Simulation summary

Task: estimate the DFT (PBEsol) result for tetragonal Br$_3$ClCsGeRb [I4mm, tetragonal].
Answer: mean electron effective mass 0.17 electron masses

Q: What does AM05 give for orthorhombic BiInS$_3$ [Pnma, orthorhombic]?
A: The mean electron effective mass is 0.40 electron masses.

Task: estimate the DFT (PBEsol) result for cubic Ca$_2$H$_6$Ru [Fm-3m, cubic].
Answer: mean electron effective mass 0.66 electron masses

Q: What does DFT (r2SCAN) give for Ca5STe4 [I-4m2]?
A: The mean electron effective mass is 1.11 electron masses.